We ran r2SCAN+rVV10 on F2 on clean Ni(111) (coverage 1.20 per nm², reacted: split into 2 × F (on Ni), 1 F-F bond opened) and found that its shortest F_ads–Ni_surf bond distance is 1.98 Å.